Simulation summary

* Ca1 Mg1 Te2 (No. 166): DFT (r2SCAN) density 4.52 g/cm^3, energy of cohesion 3.52 eV atom⁻¹
* CuCoO2 (P42/mmc): r²SCAN+U ΔEf -1.00 eV atom⁻¹